First-principles data

Formula & System & Theory & Remark & Barrier height for polarization switching [meV per formula unit] & Energy offset of the reversed-polarization state from the starting state, without dopant migration [meV per formula unit] & Ferroelectric polarization Ps along c, half of the total reversal 2P_s [μC/cm2] \\
\hline
wurtzite Al0.67Sc0.33N co-doped with Ca on 8.33% of cation sites and O on 8.33% of anion sites & 0 GPa, one Al28Sc16Ca4N44O4 quasirandom supercell, spatially uniform +P to −P switching through P6_3/mmc & r2SCAN meta-GGA & not checked against measurements & 107.6 & 14.4 & 100.0 \\